B3LYP-D4/C-PCM run on first transition state in the aqueous oxidation of the Ge-Si bond of Ge(SiH3)3-SiH3 (a cluster model of SiGe) by HO2⁻, 3 further explicit waters, etchant at 1 mol/L, multistep oxidation; at this point: Si-O forms (remark: the vibrations don't confirm a saddle) finished: Ge–Si distance to the leaving group = 2.387 Å, modulus of the imaginary frequency ωi = 27 cm^-1
B3LYP-D4/C-PCM run on second transition state in the aqueous oxidation of the Ge-Si bond of Ge(SiH3)F2-SiH3 (a cluster model of SiGe) by HO2⁻, 3 further explicit waters, etchant at 1 mol/L, multistep oxidation; at this point: Si-O forms, Ge-Si breaks and Ge-O breaks finished: Ge–Si distance to the leaving group = 2.420 Å, modulus of the imaginary frequency ωi = 103 cm^-1
B3LYP-D4/C-PCM run on the second transition state in the aqueous cleavage of the Ge-Si bond of GeH2(SiH3)-SiH3 (a cluster model of SiGe) by F⁻, 3 further explicit waters, etchant at 1 mol/L, direct path with no adduct; at this point: H transfer finished: Ge–Si distance to the leaving group = 4.198 Å, modulus of the imaginary frequency ωi = 1060 cm^-1
B3LYP-D4/C-PCM run on first transition state in the aqueous oxidation of the Ge-Si bond of GeH2(SiH3)-SiH3 (a cluster model of SiGe) by HO2⁻, 6 further explicit waters, etchant at 1 mol/L, multistep oxidation; at this point: Si-O forms finished: Ge–Si distance to the leaving group = 2.387 Å, modulus of the imaginary frequency ωi = 44 cm^-1
B3LYP-D4/C-PCM run on first intermediate in the aqueous cleavage of the Ge-Si bond of Ge(OH)3-SiH3 (a cluster model of SiGe) by F⁻, 3 further explicit waters, etchant at 1 mol/L, associative path; at this point: adduct finished: Ge–Si distance to the leaving group = 2.392 Å, germanium–fluorine distance in the new bond = 1.985 Å, angle subtended at the central atom by the added group and the leaving group = 86 deg
B3LYP-D4/C-PCM run on TS2 structure on the Ge–Si cleavage pathway of GeF₃-SiH₃ (a molecular model of SiGe) reacting with HF in water, 3 further explicit waters, etchant at 1 mol/L, associative path; at this point: Ge-O forms, Ge-Si breaks and H transfer finished: Ge–Si distance to the leaving group = 2.729 Å, modulus of the imaginary frequency ωi = 1383 cm^-1, incipient Ge–O bond length = 2.034 Å, angle between the forming bond and the leaving-group bond = 94 deg
ωB97X-D3(BJ) run on gaseous Ge(SiH3)⁺, singlet, cation of: (silyl)germanium finished: distance between Ge and Si = 2.452 Å
B3LYP-D4/C-PCM run on intermediate in the aqueous cleavage of the Ge-Si bond of Ge(OSiH3)2(SiH3)-SiH3 (a cluster model of SiGe under its native oxide) by water, 3 further explicit waters, in pure water, direct path with no adduct; at this point: with the bond broken and a new group on the center finished: Ge–Si distance to the leaving group = 4.258 Å
B3LYP-D4/C-PCM run on first transition state in the aqueous oxidation of the Ge-Si bond of GeH(GeH3)2-SiH3 (a cluster model of SiGe) by H2O2, 3 further explicit waters, etchant at 1 mol/L, multistep oxidation; at this point: Si-O forms and 2 H transfers finished: Ge–Si distance to the leaving group = 2.419 Å, modulus of the imaginary frequency ωi = 467 cm^-1
B3LYP-D4/C-PCM run on intermediate for Ge-Si bond breaking in wet etching of SiGe by aqueous NH₂O⁻ (cluster model GeH₂(SiH₃)-SiH₃), 3 further explicit waters, etchant at 1 mol/L, direct path with no adduct; at this point: with the bond broken and a new group on the center finished: Ge–Si distance to the leaving group = 3.807 Å, germanium–oxygen distance in the new bond = 1.866 Å, angle subtended at the central atom by the added group and the leaving group = 164 deg
B3LYP-D4/C-PCM run on intermediate in the aqueous oxidation of the Ge-Si bond of GeF3-SiH3 (a cluster model of SiGe) by peracetic acid, 3 further explicit waters, etchant at 1 mol/L, multistep oxidation; at this point: with the bond broken and nothing in its place finished: Ge–Si distance to the leaving group = 6.653 Å
B3LYP-D4/C-PCM run on third transition state in the aqueous oxidation of the Ge-Si bond of Ge(SiH3)(OH)2-SiH3 (a cluster model of SiGe) by HOCl, 3 further explicit waters, etchant at 1 mol/L, multistep oxidation; at this point: Ge-O forms, Ge-Si breaks and O-Cl breaks finished: Ge–Si distance to the leaving group = 2.527 Å, modulus of the imaginary frequency ωi = 108 cm^-1, incipient Ge–O bond length = 2.682 Å, angle between the forming bond and the leaving-group bond = 41 deg